Simulation summary

We ran LDA+U on Cl substituting for O (site 3 of 3) in CrO3 [Ama2] (1 in 24) and found that its cell spin magnetic moment is 1 μB and its largest atomic spin magnetic moment is 0.557 μB.
When a neutral vacancy on the Te sublattice (V_Te) in B1 BaTe (32-atom cell) is calculated with DFT-PBE (remark: doubtful: the moment doesn't fit the electron count, so bands are partly filled on this k-mesh), the cell spin magnetic moment is 0.750 μB and the largest atomic spin magnetic moment is 0.008 μB.
We ran DFT-r2SCAN on a Nb atom occupying a Sn lattice site (Nb_Sn) in Ba2ZrSnO6 [#225] (1 in 4) and found that its cell spin magnetic moment is 1 μB.
When a Pd atom occupying a Li lattice site (Pd_Li) (site 1 of 2) in Li2TaNbO6 [#146] (1 in 8) is calculated with PW91, the cell spin magnetic moment is 1 μB and the largest atomic spin magnetic moment is 0.719 μB.
We ran PBE0 on Bi substituting for Te in CdZnTe2 [P-4m2] (25% Bi) (remark: doubtful) and found that its cell spin magnetic moment is 0.035 μB and its largest atomic spin magnetic moment is 0.013 μB.
We ran PBEsol+D3(BJ) on Cd substituting for Ga (site 1 of 2) in GaSe [P-6m2] (1 in 16) (remark: doubtful: the moment doesn't fit the electron count, so bands are partly filled on this k-mesh) and found that its cell spin magnetic moment is 0.547 μB and its largest atomic spin magnetic moment is 0.047 μB.
We ran DFT-PBE on a S atom occupying a P lattice site (S_P) in zinc-blende AlP [#216] (1 in 16) (remark: doubtful) and found that its cell spin magnetic moment is 0.097 μB and its largest atomic spin magnetic moment is 0.001 μB.
When an Al atom occupying a Ge lattice site (Al_Ge) in a sheet of SnGeSSe3 (25% Al) is calculated with DFT-HSE06 (remark: doubtful), the cell spin magnetic moment is 1 μB.